Simulation summary

neutral Co atom interacting with a neutral Zn atom in vacuum, lowest electronic state found, head-on collision, by centre-of-mass energy
functional: scalar-relativistic ωB97M-V
remark: not checked against measurements
closest-approach distance at 1000 eV: 0.533 angstrom
closest-approach distance at 3000 eV: 0.3806 angstrom

neutral Br atom interacting with a neutral W atom in vacuum, lowest electronic state found, head-on collision, by centre-of-mass energy
functional: scalar-relativistic MP2
remark: not checked against measurements
closest-approach distance at 300 eV: 0.919 angstrom
closest-approach distance at 1000 eV: 0.679 angstrom

neutral Se atom interacting with a neutral Re atom in vacuum, lowest electronic state found, head-on collision, by centre-of-mass energy
functional: scalar-relativistic ωB97M-V
remark: not checked against measurements
closest-approach distance at 1000 eV: 0.676 angstrom
closest-approach distance at 3000 eV: 0.501 angstrom

an isolated pair of neutral Se and Cs atoms, lowest electronic state found, head-on collision, by centre-of-mass energy
functional: scalar-relativistic ωB97M-V
remark: not checked against measurements
closest-approach distance at 1000 eV: 0.683 angstrom
closest-approach distance at 3000 eV: 0.4794 angstrom